{"formula": "ordered Sc0.5In0.5N", "case": "(010) film, parent-cubic {110} orientation, with a thickness of about 8 Å", "xc": "DFT-PBE", "remark": "doubtful", "workfunction [eV]": 4.22}
{"formula": "Cu2Al3", "sg": "Immm", "case": "(001) slab, thickness t = 6.9 Å", "xc": "DFT (LDA)", "workfunction [eV]": 4.01}
{"formula": "TiVSi2", "sg": "Cmmm", "case": "(010) slab, thickness t = 6.3 Å", "xc": "DFT-PBEsol", "workfunction [eV]": 3.91}
{"formula": "orthorhombic dinickel germanide", "case": "(010) slab, thickness t = 7.6 Å", "xc": "DFT-PBEsol", "workfunction [eV]": 4.90}
{"formula": "BaIn4", "sg": "I4/mmm", "case": "(100) surface, 9.9 Å film", "xc": "DFT-PBE", "workfunction [eV]": 3.78}
{"formula": "CuAu-type NiPt", "case": "(110) slab, thickness t = 7.7 Å", "xc": "DFT-PBE", "workfunction [eV]": 5.25}
{"formula": "NbSSe", "case": "sheet", "xc": "DFT (LDA)", "remark": "doubtful", "workfunction [eV]": 5.05}
{"formula": "AlCu", "sg": "P-6m2", "case": "(11-20) surface, 11.0 Å film", "xc": "DFT-PBE", "workfunction [eV]": 4.00}
{"formula": "carbon (C)", "case": "boron on a lattice site in a sheet, with 5.56% boron and +2% equibiaxial strain in the sheet plane", "xc": "DFT-PBEsol", "workfunction [eV]": 5.42}
{"formula": "B20 chromium monosilicide", "case": "(001) slab, thickness t = 6.8 Å", "xc": "DFT-PBEsol", "remark": "doubtful", "workfunction [eV]": 4.45, "experimental value": "CrSi (P213): work function 3.47 eV (298 K)"}
{"formula": "TiMo3N2", "sg": "Imm2", "case": "(010) slab, thickness t = 8.4 Å", "xc": "PW91", "workfunction [eV]": 3.51}
{"formula": "HfTaSi2", "sg": "R-3m", "case": "(11-20) slab, thickness t = 3.7 Å", "xc": "DFT-PBE", "workfunction [eV]": 4.29}